Simulation summary

When the initial uptake of bis(ethylcyclopentadienyl)ruthenium after the inhibitor butanal (100 Pa; a full layer wherever it stays) on bare ruthenium(0001) versus amorphous HfO2, OH coverage 6.7 nm⁻² (precursor at 10 Pa) is calculated with transition-state theory on optB88-vdW//r²SCAN+rVV10 (no better than guessing on published processes) (remark: r2SCAN+rVV10 missed its lab check on sticking probabilities; first steps on ideal surfaces, not a film's selectivity; one patch of a glass that a learned potential made; the limits are for a further step that takes 1 s or no time; this approach missed its lab check on selectivity; uptake on HfO2 is rough; uptake on Ru(0001) is rough), the lower bound on log10(r_uptake on Ru(0001) / r_uptake on HfO2) at 150 °C is -11.0, the lower bound on log10(r_uptake on Ru(0001) / r_uptake on HfO2) at 250 °C is -10.0, the upper end of the range of log10(rate on Ru(0001) / rate on HfO2) for uptake at 150 °C is 2.0 and the upper end of the range of log10(rate on Ru(0001) / rate on HfO2) for uptake at 250 °C is 0.7.